Compound & Symmetry & System & Theory & Remark & Result & experiment \\
\hline
RbHgBr3 & Pm-3m, #221 & in the unit cell of CsHgBr3 & optB88-vdW & - & density of states within about 0.2 eV of the Fermi level 0.169 states/eV per atom & - \\
Be4FeSn & F-43m, #216 & - & DFT-r2SCAN & - & bulk modulus 156 GPa & - \\
face-centered cubic Ir & - & sheared by +1.5% between the [110] and [001] axes & GFN1-xTB (tight binding) & - & energy relative to the unstrained cell 1.434 meV/atom; shear stress 1.827 GPa & - \\
Mg2TiO4 & I-42d & - & DFT-PBEsol & - & static dielectric constant 9 & Mg2TiO4 (Fd-3m): static permittivity 16 (ceramic) \\
Sr2MnO3 & C2/c & +1% biaxial strain in the (001) plane & DFT-r2SCAN & not the ground state & longest distance from Sr to its first shell of neighbours 2.786 Å; strain normal to the (001) plane -0.812 % & - \\
Mg2Zn4Se5S & P1 & - & DFT-PBEsol & - & hole mass (harmonic mean over directions) 0.321 m_e & - \\
defect chalcopyrite HgGa2Se4 & I-4, #82 & +2% [001] uniaxial strain & AM05 & - & hole mass (harmonic mean over directions) 0.244 m_e & - \\
wurtzite SiGe & - & - & GFN1-xTB (tight binding) & - & elastic constant C44 29.89 GPa; Poisson's ratio (Hill average) 0.284; Vickers hardness (empirical estimate) 5.757 GPa; longitudinal speed of sound in a polycrystal 5.918 km/s; transverse speed of sound in a polycrystal 3.249 km/s; elastic Debye temperature 378.4 K & - \\
VWCN & P3m1 & - & MACE-MPA-0 (machine-learned potential) & - & volume 10 Å³ per atom & - \\
Li2BrI & P4/mmm, #123 & - & DFT-r2SCAN & - & formation energy -1.6 eV per atom & - \\
C29H23OP & Cc, #9 & 0.5 GPa & rVV10 & without LO-TO splitting & highest zone-center phonon 3142 cm⁻¹ & - \\
AgFeBr2I2 & C2 & - & MACE-MPA-0 (machine-learned potential) & doubtful: it relaxed to a cell whose proportions differ from the given one's by over 8% & bulk modulus 6 GPa & - \\